Formula & Case & Theory & Remark & Result \\
\hline
the transition state of the gas-phase addition MoO2Cl2 + SiH4 → Mo(SiH3O)(OH)Cl2 & singlet path & ωB97X-D3(BJ) & - & breaking H–Si bond length 1.79 Å; Mayer bond order of the breaking H–Si bond 0.43; distance between the H and O atoms of the bond being made 1.25 Å; H–O Mayer bond order (forming bond) 0.44; distance between the Si and O atoms of the bond being made 1.98 Å; Si–O Mayer bond order (forming bond) 0.58 \\
gas-phase reaction CH3CH2SH + Si(OH)3(Si(OH)3) → SiH(OH)3 + Si(OH)3(SCH2CH3) & second reactant: a molecular model of an oxygen vacancy, which is an Si-Si bond; surface modeled: silica & ωB97X-D3(BJ) & - & distance between the newly bonded H and Si atoms in the first product 1.48 Å; Mayer bond order of the new H-Si bond in the first product 0.96; Si–S internuclear separation for the new bond in the second-listed product 2.11 Å; Mayer's bond order for the new silicon-sulfur bond in the second-listed product 1.18; Hirshfeld atomic charge of Si in the second reaction product 0.48 e \\
gas-phase reaction MoOF4 + SiH(OSiH3)3 → Mo(Si(OSiH3)3)(OH)F4 & second reactant: a molecular model of a hydride; surface modeled: silica & ωB97X-D3(BJ) & a species has a lower, rearranged form & d(H–Si) of the broken bond in the product 2.93 Å; Mayer bond order of the broken H-Si bond in the product 0.00; interatomic distance R(Mo-Si) of the newly created bond in the product 2.52 Å; Mayer bond index for the Mo-Si bond formed in the product 0.78; interatomic distance R(H-O) of the newly created bond in the product 0.97 Å; Mayer bond index for the H-O bond formed in the product 0.93 \\